Computed values

GGA-PBEsol run on Q³ α-cristobalite SiO2(101) surface (4.9 SiOH nm⁻²), band of the rock of CH3 bonded to N (mixed with the antisymmetric deformation of CH3 bonded to N; the 2nd highest in wavenumber of 4 such; one mode per cell) at the reacting site after the step O-H* + SiMe2(NMe2)2 → O-SiMe(NMe2)2* + CH4, 1.6 nm² cell (remark: not checked against measurements; the product may have lower forms) finished: IIR per cell (E ⊥ surface) = 0.4 km/mol
GGA-PBEsol run on H–Si(100)(2×1) with one Si–H bond per dimer atom, band of the antisymmetric C-H stretch of CH3 bonded to C (2 modes per cell) at the reacting site after the step Si-H* + Ru(EtCp)(dmpd) → Si-Ru(EtCp)* + Hdmpd (dmpd = 2,4-dimethylpentadienyl), 1.2 nm² cell (remark: not checked against measurements; the product may have lower forms; rough, from few k-points) finished: total in-plane IR intensity per cell (both components added) = 37 km/mol
r²SCAN+rVV10 run on Ru(0001) with no preadsorbed species, band of the N-H stretch of NH bonded to N and two Ru (one mode per cell) at the reacting site after the step N2H4 → NHNH2* + H* (N2H4 dissociates at a bond to H), 1.0 nm² cell (remark: not checked against measurements; the product may have lower forms) finished: IIR per cell (E ⊥ surface) = 1.8 km/mol
GGA-PBEsol run on amorphous InGaZnO4 with 6.9 OH per nm², band of the O-H stretch of OH bonded to Ga (one mode per cell) at the reacting site after the step O-H* + O-AlCl2* → (O)2AlCl* + HCl (earlier: AlCl3 monomer binds at O-H and loses Cl as HCl), 1.2 nm² cell (remark: not checked against measurements; one small patch, and a learned potential made the glass; other bonds also changed, which the equation doesn't show; the product may have lower forms) finished: IIR per cell (E ⊥ surface) = 12 km/mol